Q: What does HSE06 give for an adatom of Ni on free-standing monolayer SnSe (puckered) (remark: the defect holds the carrier little better than the perfect sheet does; the same atoms are lower as another defect; such values missed their lab check)?
A: The (2-/-) CTL above the VBM is 1.96 eV, the (2-/-) CTL below the CBM is -0.36 eV and the (-1/-2) charge transition level relative to the vacuum level is -2.81 eV.

Q: What does r2SCAN give for the (Hf_{Al}–V_{O}) defect complex in alpha-Al2O3 (charge-state-specific ground-state geometry) (remark: not checked against measurements)?
A: The (0/+) CTL above the VBM is 4.62 eV, the pressure derivative of the (+1/0) level position above the valence-band maximum is 7 meV/GPa and the pressure coefficient of the depth of the (+1/0) charge transition level below the conduction band edge is 43 meV/GPa.

Task: estimate the DD-r²SCAN result for W_{i} in cubic GaAs (N↑ − N↓ equivalent to 3 μB at q = +3 and 2 μB at q = +2).
Answer: (2+/3+) CTL above the VBM 0.02 eV and (2+/3+) CTL below the CBM 1.32 eV

Task: estimate the HSE06 result for As on N's site next to F on N's site in wurtzite GaN (P63mc) (net spin 1 μB at charge +1 and 0 μB at charge 0) (remark: one charge is never the lowest (negative U)).
Answer: (0/+) CTL above the VBM 1.96 eV and (0/+) CTL below the CBM 1.25 eV

Q: What does HISS give for Ti on Hf's site next to interstitial Li in monoclinic HfO2 (P21/c) (net spin 0 μB at charge +1 and 1 μB at charge 0) (remark: this method missed its lab check)?
A: The (0/+) CTL above the VBM is 3.54 eV and the (0/+) CTL below the CBM is 3.04 eV.

Q: What does HSE06 give for Os on Ti's site in rutile TiO2 (P42/mnm) (net spin 2 μB at charge +2 and 3 μB at charge +1) (remark: depends on the cell's size)?
A: The (+/2+) CTL above the VBM is 1.29 eV and the (+/2+) CTL below the CBM is 2.13 eV.

Task: estimate the DD-RSH-CAM result for Cu_{i} in h-BN (P6_3/mmc) (remark: a lower state may be missing; less sure for a partly filled d or f shell; a charge may not be stable; this method missed its lab check).
Answer: (0/+) CTL above the VBM 5.36 eV, (0/+) CTL below the CBM 1.37 eV, (-/0) CTL above the VBM 5.59 eV and (-/0) CTL below the CBM 1.14 eV

Task: estimate the r2SCAN result for Se_{Ge} in diamond-cubic Ge (Fd-3m) (charge-state-specific ground-state geometry).
Answer: (0/+) CTL above the VBM 0.23 eV, pressure derivative of the (+1/0) level position above the valence-band maximum 25 meV/GPa and pressure coefficient of the depth of the (+1/0) charge transition level below the conduction band edge 22 meV/GPa
In the lab, Ge (Fd-3m) shows a defect level below the conduction band of 0.28 eV (for Se, 300 K, donor).

Task: estimate the HSE06 result for H_{P} in ordered In0.5Al0.5P (P-4m2).
Answer: (0/2+) CTL above the VBM 0.77 eV, (0/2+) CTL below the CBM 1.49 eV, (-/0) CTL above the VBM 1.72 eV and (-/0) CTL below the CBM 0.54 eV

Task: estimate the G0W0@r²SCAN + r²SCAN relaxation energies result for Ti on Al's site in rhombohedral LaAlO3 (R-3c) (remark: less sure for a partly filled d or f shell; r2SCAN misplaces the host's 4f levels; the host's gap may be too narrow; not converged with the cell's size; not checked against measurements).
Answer: (0/+) CTL above the VBM 4.37 eV

Q: What does HISS give for the (As_{Si}–As_{Si}) defect complex in diamond cubic Si (Fd-3m) (N↑ − N↓ equivalent to 1 μB at q = +1 and 0 μB at q = 0) (remark: it has rearranged away from the named sites; the pair isn't bound at some charges; this method missed its lab check)?
A: The (0/+) CTL above the VBM is 1.09 eV and the (0/+) CTL below the CBM is 0.33 eV.

Q: What does HSE06 give for Re_{Zr} in ordered Hf0.5Zr0.5O2 (P-1) (atomically ordered alloy) (remark: spin-orbit coupling matters here, and is left out; less sure for a partly filled d or f shell; the host's gap may be too narrow)?
A: The (4-/2-) CTL above the VBM is 4.91 eV and the (4-/2-) CTL below the CBM is 0.54 eV.

Task: estimate the DD-r²SCAN result for Fe on Si's site in 3C-SiC (F-43m) (net spin 2 μB at charge +2 and 1 μB at charge +1) (remark: the spin is unsure).
Answer: (+/2+) CTL above the VBM 0.38 eV and (+/2+) CTL below the CBM 2.22 eV

Q: What does DD-RSH-CAM give for Er on Ti's site in rhombohedral BaTiO3 (R3m) (remark: this method missed its lab check; 4f levels left out)?
A: The (-/+) CTL above the VBM is 1.34 eV and the (-/+) CTL below the CBM is 3.85 eV.

Task: estimate the HSE06 + a hydrogenic model with r²SCAN's band mass result for As_{Pb} in galena (PbS) (remark: spin-orbit coupling matters here, and is left out; this method missed its lab check).
Answer: (0/+) CTL above the VBM 0.80 eV and (0/+) CTL below the CBM 0.00 eV

Q: What does r²SCAN+rVV10 with HSE06 band edges give for Pt_{Mg} in ordered Mg0.5Zn0.5Se (P-4m2) (atomically ordered alloy) (remark: spin-orbit coupling matters here, and is left out; less sure for a partly filled d or f shell; a charge may not be stable; the host's gap may be too narrow)?
A: The (+/2+) CTL above the VBM is 0.06 eV and the (+/2+) CTL below the CBM is 2.88 eV.

Task: estimate the r²SCAN with HSE06 band edges result for Se on O's site in wurtzite BeO (P63mc) (remark: the host's gap may be too narrow).
Answer: (+/2+) CTL above the VBM 1.77 eV, (+/2+) CTL below the CBM 7.79 eV, (0/+) CTL above the VBM 2.42 eV and (0/+) CTL below the CBM 7.14 eV

Q: What does r2SCAN give for the (P_{In}–Si_{In}) defect complex in ZB InP (charge-state-specific ground-state geometry)?
A: The (+/2+) CTL above the VBM is 0.28 eV, the pressure derivative of the (+2/+1) level position above the valence-band maximum is -8 meV/GPa and the pressure coefficient of the depth of the (+2/+1) charge transition level below the conduction band edge is 94 meV/GPa.

Task: estimate the DD-r²SCAN result for Y_{Zr} in zircon (ZrSiO4) (N↑ − N↓ equivalent to 1 μB at q = 0 and 0 μB at q = -1).
Answer: (-/0) CTL above the VBM 0.90 eV and (-/0) CTL below the CBM 6.78 eV

Task: estimate the G0W0@r²SCAN + r²SCAN relaxation energies result for Si_{S} in ordered ZnSe0.25S0.75 (P-43m) (atomically ordered alloy) (remark: the host's gap may be too narrow; not converged with the cell's size; not checked against measurements).
Answer: (2-/-) CTL above the VBM 2.70 eV

Task: estimate the r2SCAN result for Be on Al's site next to Ca on Al's site in wurtzite AlN (P63mc) (in its lowest form at each charge) (remark: the pair may not be bound; its two charges lie on unlike sites or axes; not checked against measurements).
Answer: (2-/-) CTL above the VBM 1.58 eV, pressure derivative of the (-1/-2) level position above the valence-band maximum 9 meV/GPa and pressure coefficient of the depth of the (-1/-2) charge transition level below the conduction band edge 33 meV/GPa

Task: estimate the HSE06 on r²SCAN geometries result for a single interstitial Ti atom in a-HfO2 (cell average, taking the minimum-energy configuration from each cell) (remark: not checked against measurements; a learned potential made the glass; an electronic state is unsure; this method may prefer other sites; charge or spin leaves the guest in some cells).
Answer: (0/+) CTL above the VBM 4.57 eV

Q: What does HSE06 + a hydrogenic model with r²SCAN's band mass give for Au_{i} in monoclinic Ga2O3 (remark: a lower state may be missing; spin-orbit coupling matters here, and is left out; less sure for a partly filled d or f shell; the host's gap may be too narrow; this method missed its lab check)?
A: The (0/+) CTL above the VBM is 4.17 eV and the (0/+) CTL below the CBM is 0.03 eV.

Q: What does r²SCAN with HSE06 band edges give for Se_{O} in orthorhombic perovskite PbZrO3 (Pbam) (on the 4f site coordinated by 2 Zr at 2.05 Å on average) (remark: an unsure finite-size correction; a lower state may be missing; the host's gap is unsure)?
A: The (0/6+) CTL above the VBM is 1.11 eV and the (0/6+) CTL below the CBM is 2.75 eV.

Q: What does DD-r²SCAN give for Al on Si's site next to B on Si's site in α-quartz SiO2 (P3221) (in its lowest form at each charge) (remark: the pair may not be bound; not checked against measurements)?
A: The (2-/-) CTL above the VBM is 5.52 eV, the pressure derivative of the (-1/-2) level position above the valence-band maximum is -24 meV/GPa and the pressure coefficient of the depth of the (-1/-2) charge transition level below the conduction band edge is 153 meV/GPa.

Task: estimate the DD-RSH-CAM result for Ir_{Nb} in B-Nb2O5 (remark: spin-orbit coupling matters here, and is left out; less sure for a partly filled d or f shell).
Answer: (0/+) CTL above the VBM 2.04 eV and (0/+) CTL below the CBM 2.78 eV

Task: estimate the DD-r²SCAN result for Ca on Y's site next to Ca on Y's site in cubic Y2O3 (Ia-3) (in its lowest form at each charge) (remark: the pair may not be bound; not checked against measurements).
Answer: (2-/0) CTL above the VBM 1.71 eV, pressure derivative of the (0/-2) level position above the valence-band maximum -1 meV/GPa and pressure coefficient of the depth of the (0/-2) charge transition level below the conduction band edge 30 meV/GPa

Q: What does DD-r²SCAN give for substitutional vanadium on the La site in hexagonal La2O3 (N↑ − N↓ equivalent to 2 μB at q = 0 and 3 μB at q = -1)?
A: The (-/0) CTL above the VBM is 4.67 eV and the (-/0) CTL below the CBM is 1.36 eV.

Task: estimate the DD-RSH-CAM result for Pt_{i} in orthorhombic Sb2S3 (remark: a lower state may be missing; spin-orbit coupling matters here, and is left out; less sure for a partly filled d or f shell; this method missed its lab check).
Answer: (2+/4+) CTL above the VBM 0.63 eV, (2+/4+) CTL below the CBM 1.18 eV, (0/2+) CTL above the VBM 0.65 eV, (0/2+) CTL below the CBM 1.16 eV, (2-/0) CTL above the VBM 1.20 eV and (2-/0) CTL below the CBM 0.61 eV

Q: What does PBEsol on r²SCAN geometries give for an interstitial W atom in amorphous hydrogenated silicon carbonitride, a-SiCN:H, containing 21 at.% H (cell average, taking the minimum-energy configuration from each cell) (remark: not checked against measurements; the glass is a bond-switching model; the guest binds to a flaw of the glass in some cells; inside a band)?
A: The (3+/4+) CTL above the VBM is -0.76 eV and the (2+/3+) CTL above the VBM is -0.33 eV.

Task: estimate the r2SCAN result for the (Ti_{Si}–H_{i}) defect complex in β-Si3N4 (N↑ − N↓ equivalent to 0 μB at q = -1 and 1 μB at q = -2) (remark: this method missed its lab check).
Answer: (2-/-) CTL above the VBM 4.15 eV and (2-/-) CTL below the CBM 0.83 eV

Task: estimate the G0W0@r²SCAN + r²SCAN relaxation energies result for Pd_{i} in ceria (CeO2) (remark: a lower state may be missing; less sure for a partly filled d or f shell; r2SCAN misplaces the host's 4f levels; a charge may not be stable; the host's gap may be too narrow; a doubtful quasiparticle; not converged with the cell's size; not checked against measurements).
Answer: (0/+) CTL above the VBM 2.54 eV and (-/0) CTL above the VBM 3.07 eV